DFT results

- ZnNi₈Sc₃ in R3m: r²SCAN mean Bader charge (Sc) 1.54 e, mean Bader charge (Ni) -0.59 e, mean Bader charge (Zn) 0.08 e
- CoNiKCl₆ in P312: r2SCAN+U+rVV10 mean Bader charge (K) 0.88 e, mean Bader charge (Ni) 1.18 e, mean Bader charge (Co) 1.26 e, mean Bader charge (Cl) -0.55 e
- KNaBeF4 in P21/m: r²SCAN mean Bader charge (K) 0.91 e, mean Bader charge (Na) 0.91 e, mean Bader charge (Be) 1.77 e, mean Bader charge (F) -0.90 e
- Ru5Rh in Amm2: r²SCAN mean Bader charge (Ru) 0.04 e, mean Bader charge (Rh) -0.19 e
- TaInSe₂ in P-6m2: r²SCAN mean Bader charge (In) 0.37 e, mean Bader charge (Ta) 1.52 e, mean Bader charge (Se) -0.94 e
- InZnON in Pca2₁: r²SCAN mean Bader charge (Zn) 1.22 e, mean Bader charge (In) 1.61 e, mean Bader charge (O) -1.29 e, mean Bader charge (N) -1.55 e
- SrCuPS4 in I-4: r2SCAN+rVV10 mean Bader charge (Sr) 1.58 e, mean Bader charge (Cu) 0.55 e, mean Bader charge (P) 1.35 e, mean Bader charge (S) -0.87 e
- RuGd₂LiO₆ in P2₁/c: r²SCAN mean Bader charge (Li) 0.90 e, mean Bader charge (Gd) 2.18 e, mean Bader charge (Ru) 2.06 e, mean Bader charge (O) -1.22 e
- MnLiK₂Br₅ in Cmc2₁: r2SCAN+U+rVV10 mean Bader charge (K) 0.84 e, mean Bader charge (Li) 0.91 e, mean Bader charge (Mn) 1.31 e, mean Bader charge (Br) -0.78 e
- VEuNaO₄ in Cmcm: r²SCAN mean Bader charge (Na) 0.89 e, mean Bader charge (Eu) 1.77 e, mean Bader charge (V) 2.19 e, mean Bader charge (O) -1.21 e
- NbMnSi in Pnma: r²SCAN mean Bader charge (Nb) 1.02 e, mean Bader charge (Mn) 0.09 e, mean Bader charge (Si) -1.10 e
- Ag3Al4 in R3m: r²SCAN mean Bader charge (Ag) -0.48 e, mean Bader charge (Al) 0.36 e
- Sn₂Al₃RhSc₃ in P-62m: r²SCAN mean Bader charge (Sc) 1.50 e, mean Bader charge (Rh) -3.74 e, mean Bader charge (Al) 1.23 e, mean Bader charge (Sn) -2.22 e
- Ga₇Au₄Y₃ in C2/m: r²SCAN mean Bader charge (Y) 1.73 e, mean Bader charge (Au) -1.37 e, mean Bader charge (Ga) 0.04 e
- Zn₁₇MgLa in R3m: r²SCAN mean Bader charge (La) 1.34 e, mean Bader charge (Mg) 1.57 e, mean Bader charge (Zn) -0.17 e
- VW2Mo3 in Cmmm: r²SCAN mean Bader charge (V) 0.82 e, mean Bader charge (W) -0.32 e, mean Bader charge (Mo) -0.06 e
- HfAs2O7 in C2/c: r²SCAN mean Bader charge (Hf) 2.84 e, mean Bader charge (As) 2.92 e, mean Bader charge (O) -1.24 e
- Y6AgAl3 in P21/m: r²SCAN mean Bader charge (Y) 1.23 e, mean Bader charge (Ag) -2.01 e, mean Bader charge (Al) -1.80 e
- ULa₃O₆Cl₃ in P6₃/m: r²SCAN mean Bader charge (La) 2.20 e, mean Bader charge (U) 2.91 e, mean Bader charge (O) -1.21 e, mean Bader charge (Cl) -0.75 e
- Al₄Pd₃Fe in P4/mmm: r²SCAN mean Bader charge (Fe) -1.85 e, mean Bader charge (Pd) -1.75 e, mean Bader charge (Al) 1.78 e
- TiMn₂CdO₆ in R3: r2SCAN+U mean Bader charge (Cd) 1.34 e, mean Bader charge (Mn) 1.80 e, mean Bader charge (Ti) 2.36 e, mean Bader charge (O) -1.22 e
- AlIrZr in Amm2: r²SCAN mean Bader charge (Zr) 1.50 e, mean Bader charge (Ir) -2.41 e, mean Bader charge (Al) 0.91 e
- TiFe₂Ba₃O₉ in P6₃mc: r2SCAN+U mean Bader charge (Ba) 1.60 e, mean Bader charge (Fe) 1.94 e, mean Bader charge (Ti) 2.31 e, mean Bader charge (O) -1.22 e
- Zr3Rh2IrZn3 in P-62m: r²SCAN mean Bader charge (Zr) 1.63 e, mean Bader charge (Rh) -1.66 e, mean Bader charge (Ir) -1.45 e, mean Bader charge (Zn) -0.05 e
- Zn₃Au₂NiHf₃ in P-62m: r²SCAN mean Bader charge (Hf) 1.74 e, mean Bader charge (Ni) -0.98 e, mean Bader charge (Au) -1.92 e, mean Bader charge (Zn) -0.13 e
- Zn₆RuNiSr₂ in R-3m: r²SCAN mean Bader charge (Sr) 1.41 e, mean Bader charge (Ni) -0.69 e, mean Bader charge (Ru) -1.06 e, mean Bader charge (Zn) -0.18 e
- La₅GeBi₂ in Pbam: r2SCAN+rVV10 mean Bader charge (La) 1.10 e, mean Bader charge (Ge) -2.00 e, mean Bader charge (Bi) -1.75 e
- langbeinite-type K₂Ni₂S₃O₁₂: r2SCAN+U mean Bader charge (K) 0.90 e, mean Bader charge (Ni) 1.50 e, mean Bader charge (S) 4.10 e, mean Bader charge (O) -1.42 e
- Mo₇V in R-3m: r²SCAN mean Bader charge (V) 0.71 e, mean Bader charge (Mo) -0.10 e
- Co₄Fe₅Ge in C2/m: r²SCAN mean Bader charge (Fe) 0.22 e, mean Bader charge (Co) -0.22 e, mean Bader charge (Ge) -0.24 e
- Ag₉CaSr₂ in R-3m: r²SCAN mean Bader charge (Sr) 1.31 e, mean Bader charge (Ca) 1.45 e, mean Bader charge (Ag) -0.45 e
- Bi₅ZrY₃ in P6₃/mcm: r2SCAN+rVV10 mean Bader charge (Y) 1.62 e, mean Bader charge (Zr) 1.21 e, mean Bader charge (Bi) -1.21 e